Computed values

SevenNet-0 (machine-learned potential) predicts that CdCuOS (P4/nmm, no. 129) (-0.75% (100) biaxial strain) has a strain-induced change in total energy of 0.592 meV per atom and an average in-plane stress (tensile positive) of -0.800 GPa.

PET-MAD-S 1.6 (machine-learned potential) predicts that FeNaS3 (R-3, no. 148) (-2% (0001) biaxial strain) (remark: doubtful: it relaxed to a cell whose proportions differ from the given one's by over 8%) has a strain-induced change in total energy of 2.737 meV per atom and an average in-plane stress (tensile positive) of -1.198 GPa.

r²SCAN+D3(BJ) gives ordered MgS0.4Te0.6 (I-4m2, no. 119) (applied [110]–[001] shear of +3.6%) a strain-induced change in total energy of 2.428 meV per atom and a τ of 0.775 GPa.

rMS-RPBEl predicts that BBe2F2KO3 (R32, no. 155) (-2.25% biaxial strain in (10-10), no Poisson relaxation) has a strain-induced change in total energy of 6.447 meV per atom and an average in-plane stress (tensile positive) of -3.183 GPa.

CHGNet 0.3.0 (machine-learned potential) gives BiIn2Ni4SbTi4 (I-4, no. 82) (-1.5% (001) biaxial strain) a strain-induced change in total energy of 5.213 meV per atom and an average in-plane stress (tensile positive) of -3.124 GPa.

r²SCAN+D3(BJ) gives NaH2N (P-421m) (-0.5% biaxial strain in the (001) plane) a strain-induced change in total energy of 0.094 meV per atom and an average in-plane stress (tensile positive) of -0.323 GPa.

PET-OMat-S (machine-learned potential) predicts that wurtzite InSb (uniaxial strain ε = +0.75% along [0001]) has a strain-induced change in total energy of 0.447 meV per atom and a uniaxial normal stress (compression negative) of 0.520 GPa.

MS1 gives AgCd2GaTe4 (I-42m) (+1% biaxial strain in the (001) plane, other dimensions held) a strain-induced change in total energy of 1.663 meV per atom and an average in-plane stress (tensile positive) of 0.862 GPa.

DFT-r2SCAN predicts that FrCdCl3 (Pm-3m) (+2.25% shear strain between [110] and [001]) has a strain-induced change in total energy of 0.755 meV per atom and a τ of 0.364 GPa.

SCAN predicts that Y2ScInN4 (P4mm) (+2% biaxial strain in the (001) plane) has a strain-induced change in total energy of 10.36 meV per atom and an average in-plane stress (tensile positive) of 5.801 GPa.

MACE-MPA-0 (machine-learned potential) predicts that AuCuSn (I4/mmm, no. 139) (uniaxial strain ε = +4.5% along [110]) has a strain-induced change in total energy of 5.610 meV per atom and a uniaxial normal stress (compression negative) of 1.961 GPa.

DFT-PBEsol gives ZnHfN2 (I-42d) (+2.4% biaxial strain in the (001) plane) a strain-induced change in total energy of 6.459 meV per atom and an average in-plane stress (tensile positive) of 3.162 GPa.

PET-OMat-S (machine-learned potential) gives ordered Cs0.2K0.4Rb0.4F (C2/m, no. 12) (uniaxial ε_[001] = -3%, ε⊥ = 0) a strain-induced change in total energy of 2.741 meV per atom and a uniaxial normal stress (compression negative) of -1.255 GPa.

PET-OMat-S (machine-learned potential) gives WC-type MoN (P-6m2) (+3.6% shear strain between [11-20] and [0001]) a strain-induced change in total energy of 4.457 meV per atom and a τ of 3.847 GPa.

DFT-r2SCAN predicts that ordered Sc0.25Ga0.25Al0.5N (Pm, no. 6) (-1% (100) biaxial strain) has a strain-induced change in total energy of 2.735 meV per atom and an average in-plane stress (tensile positive) of -3.659 GPa.

DFT-r2SCAN gives cubic BAs (F-43m) (+3% uniaxial strain along [001]) a strain-induced change in total energy of 10.11 meV per atom and a uniaxial normal stress (compression negative) of 7.933 GPa.

DFT (LDA) gives ordered Ga0.5Al0.5P (P3m1, no. 156) (uniaxial strain ε = +1% along [11-20]) a strain-induced change in total energy of 0.803 meV per atom and a uniaxial normal stress (compression negative) of 1.317 GPa.

DFT-PBEsol predicts that Ge2Si (I4_1/amd, no. 141) (+1% (110) biaxial strain) has a strain-induced change in total energy of 1.857 meV per atom and an average in-plane stress (tensile positive) of 1.370 GPa.

DFT-PBEsol predicts that theta-Al2O3 (+2% biaxial strain in (001), no Poisson relaxation) has a strain-induced change in total energy of 10.25 meV per atom and an average in-plane stress (tensile positive) of 8.432 GPa.

DFT-HSE06 predicts that chalcopyrite As2CdSn (uniaxial strain ε = +2% along [110]) has a strain-induced change in total energy of 2.547 meV per atom and a uniaxial normal stress (compression negative) of 1.369 GPa.

DFT-PBEsol predicts that MgN2Zr (R-3m, no. 166) (-3% (0001) biaxial strain) has a strain-induced change in total energy of 34.86 meV per atom and an average in-plane stress (tensile positive) of -17.06 GPa.

CHGNet 0.3.0+D3(BJ) (machine-learned potential) gives gamma-NOTa (-0.8% (001) biaxial strain) a strain-induced change in total energy of 1.895 meV per atom and an average in-plane stress (tensile positive) of -2.817 GPa.

mBEEF predicts that CdPb2S2Se (Cm, no. 8) (+3% biaxial strain in (001), no Poisson relaxation) has a strain-induced change in total energy of 6.899 meV per atom and an average in-plane stress (tensile positive) of 1.311 GPa.

DFT-r2SCAN predicts that BrCs3F2 (P-3m1, no. 164) (-3% (10-10) biaxial strain) has a strain-induced change in total energy of 5.248 meV per atom and an average in-plane stress (tensile positive) of -0.872 GPa.

optB86b-vdW predicts that Ga3AlPAs3 (Pmm2) (+3% biaxial strain in the (001) plane) has a strain-induced change in total energy of 13.48 meV per atom and an average in-plane stress (tensile positive) of 3.074 GPa.

r²SCAN+SOC predicts that ordered NiSn1.25Ge0.75 (P-43m, no. 215) (uniaxial strain ε = +1.6% along [001]) has a strain-induced change in total energy of 1.837 meV per atom and a uniaxial normal stress (compression negative) of 2.052 GPa.

DFT-PBEsol predicts that tetragonal PbTiO3 (P4mm) (+2.25% shear strain between [001] and [100]) has a strain-induced change in total energy of 1.101 meV per atom and a τ of 1.241 GPa.

r²SCAN+rVV10 gives Mg3SSe2 (Immm) (-1% biaxial strain in the (001) plane) a strain-induced change in total energy of 2.005 meV per atom and an average in-plane stress (tensile positive) of -1.647 GPa.

DFT-HSE06 gives Ti2Se3 (R-3c) (+0.5% biaxial strain in the (0001) plane) a strain-induced change in total energy of 0.353 meV per atom and an average in-plane stress (tensile positive) of 0.547 GPa.

r²SCAN+SOC gives MgSb2Sr2 (Cmc2_1, no. 36) (uniaxial strain ε = -0.8% along [001]) a strain-induced change in total energy of 0.190 meV per atom and a uniaxial normal stress (compression negative) of -0.220 GPa.

DFT-r2SCAN gives O3W (P-42_1m, no. 113) (-2.25% biaxial strain in (100), no Poisson relaxation) (remark: doubtful: the cells may differ in a second way, such as a distortion that only some of them made, so their differences needn't come from the stated change) a strain-induced change in total energy of 15.28 meV per atom.

MACE-MPA-0 (machine-learned potential) predicts that O8Sr6Zr (Fm-3m, no. 225) (uniaxial strain ε = +4.5% along [111]) has a strain-induced change in total energy of 14.12 meV per atom and a uniaxial normal stress (compression negative) of 5.668 GPa.